Task: estimate the optB88-vdW//rev-vdW-DF2 result for the reaction Ti(N(CH3)2)2(NH3)Cl* → Ti(N(CH3)2)2(NH3)* + Cl* on N/Ti-terminated TiN(100) (remark: the same calculation in rev-vdW-DF2 missed its lab check).
Answer: reaction barrier measured from the adsorbed reactant 0.74 eV

Task: estimate the rev-vdW-DF2 result for CH₃CH₂I* → CH₂CH₂I* + H* on Rh(111) (remark: this method missed its lab check; a reactant or product has no intact minimum; further bonds break past the saddle).
Answer: reaction barrier measured from the adsorbed reactant 0.19 eV and transition-state energy referenced to the vapor-phase reactant -1.15 eV

Task: estimate the r2SCAN+rVV10//rev-vdW-DF2 result for the reaction CH3OH* → CH3* + OH* on Si-terminated CoSi2(111) (remark: the same calculation in rev-vdW-DF2 missed its lab check).
Answer: reaction barrier measured from the adsorbed reactant 1.06 eV and transition-state energy referenced to the vapor-phase reactant 0.36 eV

Task: estimate the RPBE//rev-vdW-DF2 result for the reaction AlCpCl* → Al(Cp)* + Cl* on Al-terminated RuAl(100).
Answer: reaction barrier measured from the adsorbed reactant 0.19 eV

Task: estimate the rev-vdW-DF2 result for the reaction Ru(Me-amd)2(CO)2* → Ru(Me-amd)2(CO)* + CO* on Ru(0001) (Me-amd: N,N'-dimethylacetamidinate) (remark: this method missed its lab check).
Answer: reaction barrier measured from the adsorbed reactant 0.43 eV and transition-state energy referenced to the vapor-phase reactant -3.21 eV

Q: What does rev-vdW-DF2 give for cyclo[CCCH(O)CCHCH]* → CCHCHCCCHO* on Mo(111) (remark: this method missed its lab check)?
A: The reaction barrier measured from the adsorbed reactant is 0.19 eV.

Q: What does RPBE//rev-vdW-DF2 give for the surface reaction HF(ads) → F(ads) + H(ads) on Si-terminated t-WSi₂(112), t = tetragonal?
A: The reaction barrier measured from the adsorbed reactant is 0.49 eV and the transition-state energy referenced to the vapor-phase reactant is 0.41 eV.

Q: What does rev-vdW-DF2 give for the elementary step CCCCC* + * → CCCC* + C* on Ir(111) (remark: this method missed its lab check)?
A: The reaction barrier measured from the adsorbed reactant is 1.28 eV.

Q: What does optB88-vdW//rev-vdW-DF2 give for the surface step cyclo[CH₂CH₂CH₂CH₂CH₂CH₂CH₂CH₂]* → cyclo[CH₂CH₂CH₂CH₂CH₂CH₂CH₂CH]* + H* on the Al-terminated θ-CuAl₂(001) surface (remark: the same calculation in rev-vdW-DF2 missed its lab check)?
A: The reaction barrier measured from the adsorbed reactant is 1.49 eV and the transition-state energy referenced to the vapor-phase reactant is 0.83 eV.

Task: estimate the rev-vdW-DF2 result for the reaction Ir(acac)3* → Ir(acac)2* + acac* on Al/Ir-terminated IrAl(110) (acac: acetylacetonate) (remark: this method missed its lab check; DFT didn't follow the whole path).
Answer: reaction barrier measured from the adsorbed reactant 0.84 eV and transition-state energy referenced to the vapor-phase reactant -0.42 eV

Q: What does r2SCAN+rVV10//rev-vdW-DF2 give for CC(O)O* → CCO* + O* on Cu(111) (remark: the same calculation in rev-vdW-DF2 missed its lab check)?
A: The reaction barrier measured from the adsorbed reactant is 0.23 eV.

Q: What does r2SCAN+rVV10//rev-vdW-DF2 give for the fragmentation of adsorbed Al(C₂H₅)₂(CH₃) into Al(C₂H₅)₂ and CH₃ adspecies on Al-terminated Al₃Ti(110) (remark: the same calculation in rev-vdW-DF2 missed its lab check)?
A: The reaction barrier measured from the adsorbed reactant is 0.02 eV and the transition-state energy referenced to the vapor-phase reactant is -1.24 eV.

Task: estimate the rev-vdW-DF2 result for CH₃NH₂(a) → CH₃(a) + NH₂(a), CoSi(100), Co/Si termination (remark: this method missed its lab check; only an estimate, as no saddle converged).
Answer: reaction barrier measured from the adsorbed reactant 1.80 eV and transition-state energy referenced to the vapor-phase reactant 0.36 eV

Q: What does rev-vdW-DF2 give for the reaction Ti(CH3CH(CH3)O)(CH3C(CH3)O)* → Ti(CH3CH(CH3)O)* + CH3C(CH3)O* on Al-terminated γ-TiAl(110) (remark: this method missed its lab check)?
A: The reaction barrier measured from the adsorbed reactant is 1.60 eV.

Task: estimate the r2SCAN+rVV10//rev-vdW-DF2 result for CHC(ads) → C2(ads) + H(ads) on TiSi(210) (Si termination, b < c < a setting) (remark: the same calculation in rev-vdW-DF2 missed its lab check).
Answer: reaction barrier measured from the adsorbed reactant 1.20 eV

Task: estimate the r2SCAN+rVV10//rev-vdW-DF2 result for bond scission in SiClF* yielding SiCl* + F* on TiSi₂(111) (Strukturbericht C54, Si-terminated, 17.6 preadsorbed Si* per nm²) (slab area 1.36 × 10⁻¹⁴ cm² per cell) (remark: the same calculation in rev-vdW-DF2 missed its lab check on clean surfaces' barriers; the surface itself rearranges; the layer rearranges into a lower form than its reference; the layer has a lower arrangement that the search missed; the search may have missed a lower arrangement of the layer).
Answer: reaction barrier measured from the adsorbed reactant 1.12 eV